First-principles data

SrGeO3 [P212121] was studied in r2SCAN meta-GGA, where its static dielectric constant equals 10.1. In experiments on SrGeO3 (perovskite, Pm-3m), the static permittivity is 100 (approximate, powdered compact, capacitance at 100 kHz, decompressed high-pressure phase, far-IR reflectivity and capacitance). Within r2SCAN and r2SCAN+rVV10, Cd2ZnSe3 [Imm2] is found to have a static dielectric constant of 9.8. Within r2SCAN meta-GGA, PZT 60/40 [#8] is found to have a static dielectric constant of 96.6. As measured, Pb(Zr0.6Ti0.4)O3 (alloy, perovskite) has a static permittivity of 160 (298 K, 0.1-100 kHz, 0.45 um fine-grained sol-gel film on platinised Si, capacitance). aluminium antimonate [#65] was studied in r2SCAN meta-GGA, where its static dielectric constant equals 10.4. When AlSbO4 (P42/mnm) is measured, the static permittivity is 6.3 (ceramic, at 4 GHz). pseudocubic Si3P4 [P-43m] was studied in r2SCAN meta-GGA, where its static dielectric constant equals 13.1. lithium monophosphide [#14] was studied in r2SCAN meta-GGA, where its static dielectric constant equals 16.3. Within r2SCAN meta-GGA, CuNaSe [#129] is found to have a static dielectric constant of 14.5. Within r2SCAN and HSE06, CaNbF6 [P-1] is found to have a static dielectric constant of 5.3.